DFT results

When YScGa2O6 [R3] is calculated with PBE (remark: doubtful), the hole effective mass mh* harmonically averaged over directions is 2.186 m0.
When orthorhombic ZrHfTi2O8 (zirconium hafnium titanium oxide) [C222] is calculated with PBE (remark: doubtful), the hole effective mass mh* harmonically averaged over directions is 2.733 m0.
When triclinic Cd3HgZn2Te6 (cadmium mercury zinc telluride) [P1] is calculated with PBEsol, the hole effective mass mh* harmonically averaged over directions is 0.113 m0 and the alloy formation enthalpy from the Cc parent compounds Cd2ZnTe3 and Hg2ZnTe3 is 0.946 meV per atom.
We ran PBE on monoclinic Sc2AlN3 (scandium aluminum nitride) [C2/m] and found that its hole effective mass mh* harmonically averaged over directions is 0.431 m0.
When monoclinic GaAl3B2As4P2 [Cm] is calculated with r2SCAN+rVV10, the hole effective mass mh* harmonically averaged over directions is 0.279 m0.
When a freestanding sheet of hexagonal WSeTe [P63mc] (1 ML) is calculated with PBE, the hole effective mass mh* harmonically averaged over directions is 0.520 m0.
We ran vdW-DF-cx on Ti2GeO6 [C222] and found that its hole effective mass mh* harmonically averaged over directions is 2.232 m0 and its maximum zone-centre vibrational frequency of the computational cell is 991.4 cm^-1.
We ran PBEsol on monoclinic Al5InP3As3 [Cm] and found that its hole effective mass mh* harmonically averaged over directions is 0.281 m0.